Calculated properties

According to RPBE//r2SCAN+rVV10, the reaction O-H* + SnEt4 → O-SnEt3* + C2H6 (first ligand exchange) on hydroxylated (110) face of rutile SnO2 with 4.7 terminal OH and 4.7 bridging OH per nm² (surface supercell of 1.29 nm²) (remark: not checked against measurements; sensitive to the slab's thickness) has a reactant adsorption energy (negative if bound) of 0.53 eV and an overall reaction energy at the best site found, separated reactants to separated products of -0.12 eV.
At the r2SCAN meta-GGA level, a silicon monovacancy near the interface of Si2N2O with the (001) face of silicon (interface 1, 7.8 Å deep in Si, site with Si coordination number 4, μe at the VBM of Si, Si as the atomic reservoir) (remark: one site in one model; a nearby site is lower; a lower state of another sort isn't counted; not checked against measurements) shows a formation energy, charge state +2 of 4.10 eV, a formation energy, charge state +1 of 3.85 eV, a formation energy, charge state 0 of 3.76 eV, a formation energy, charge state -1 of 4.27 eV and a formation energy, charge state -2 of 5.05 eV.
At the r2SCAN meta-GGA level, an O atom (bonded to 2 Ga and 1 Zn; 3.34 Å from the defect) at an O vacancy with one H 3.9 Å away (charge +1; as H on metal; the missing O was bonded to 3 Ga; the metals nearest to the vacant site are Ga at 1.8 Å, Ga at 2.1 Å, Ga at 2.4 Å, Ga at 2.9 Å and Ga at 3.2 Å) in amorphous Ga-Zn-O with Ga:Zn = 5:1 (remark: such values missed their lab check; a learned potential made the glass) shows a ¹⁷O QCC (C_Q) of 6.01 MHz and an electric-field-gradient (EFG) asymmetry η of 0.23.
At the RPBE at r2SCAN's lattice level, a pair made of a strontium monovacancy and hydrogen at an interstitial site in antiferrodistortive SrTiO3 (Cs geometry, charge q = -1) (remark: the perfect host has unstable modes in r2SCAN) shows a hydrogen–oxygen bond distance in the defect center of 0.972 Å and a H...O separation between the hydrogen of the defect and the closest acceptor it points towards of 2.589 Å.
At the r2SCAN meta-GGA level, NiAl3 (#62) (cementite structure with lattice parameters c < a < b, shear on the (110) plane in the [001] direction, remaining stresses relaxed to zero) (remark: past the peak, where the crystal may have given way) shows a shear stress based on instantaneous area at a shear strain γ of 13.6% of 4.52 GPa.
At the rev-vdW-DF2 level, the band of the O-H stretch of hydrogen-bonded OH bonded to Ga and In (one mode per cell) at the reacting site before the step O-H* + AlMe3 → O-AlMe2* + CH4 on amorphous InGaZnO4 slab bearing 6.9 OH per square nanometer of surface (simulation cell of 1.2 nm²) (remark: one small patch, and a learned potential made the glass) shows an avg. bond length (stretching bonds) of 0.995 Å.
At the r2SCAN+rVV10 level, an N atom (in C6H18HfN3; bonded to 2 C and Hf, and to Zr of the surface) of the adsorbed product of the step O-H* + Hf(NMe2)4 → O-Hf(NMe2)3* + HNMe2 on hydroxyl-covered monoclinic ZrO2(001) with a bridging OH density of 7.5 × 10¹⁴ cm⁻² (θ = 0.93 nm⁻²) (remark: the product may have lower forms) shows a N–C bond length of 1.47 Å, a N–Hf bond length of 2.18 Å, a N(adsorbate)-Zr(surface) bond distance of 2.52 Å and a height relative to the topmost heavy atom of the surface before adsorption of 1.3 Å.
According to r2SCAN on HSE06 geometries, Mg on B's site next to a vacancy of B in BN (F-43m) (charge -1, spin 1/2, about C1 symmetry, nucleus: N with 3 B at 1.48 to 1.51 Å, 2.8 Å from the atom with the most spin) (remark: the ground state is unsure) has a ¹⁴N NQCC of -1.35 MHz and an atomic spin population (Voronoi partitioning) of 0.220 electrons.